Q: What does transition-state theory on r²SCAN+rVV10 give for the reaction [C7H8N]* + HfCl4 → Cl* + [C7H8N]HfCl3 at a full inhibitor layer of p-toluidine (bound by toluidine → C7H8N* + ½ H2; 4.0 per nm²) on bare (111) face of copper (1.48 nm² slab cell, gas phase at 10 Pa) (remark: not checked against measurements; from a constrained structure, not a true saddle; the top may be a constrained point on the way into the layer; with estimated vibrations)?
A: The Arrhenius activation energy of the surface reaction starting from the adsorbed state at 250 °C is 0.79 eV, the log10 A (s⁻¹), reaction from the adsorbed state, 250 °C is 12.1, the log10[k(250 °C)/s⁻¹] for the adsorbed precursor state reacting is 4.5 and the log10 of the reactive uptake coefficient at 250 °C is -9.7.

Q: What does transition-state theory on ωB97M-V//r²SCAN+rVV10 give for the reaction [C8H17S]* + Hf(NMe2)4 → NMe2* + [C8H17S]Hf(NMe2)3 (Hf(NMe2)4 = tetrakis(dimethylamido)hafnium) at a full inhibitor layer of 1-octanethiol (bound by OctSH + OH* → C8H17S* + H2O; 4.2 per nm²), less one molecule per cell, on a-HfO2 slab with 6.7 surface OH per nm² (1.19 nm² slab cell, gas phase at 10 Pa) (remark: not checked against measurements; from a constrained structure, not a true saddle; one patch of a glass that a learned potential made; the products lie above the transition state; with estimated vibrations)?
A: The Arrhenius activation energy of the surface reaction starting from the adsorbed state at 250 °C is 0.40 eV, the log10[k(250 °C)/s⁻¹] for the adsorbed precursor state reacting is 3.7, the log kb (base 10, backward reaction, s⁻¹) at 250 °C is 12.6 and the log10 of the reactive uptake coefficient at 250 °C is -8.7.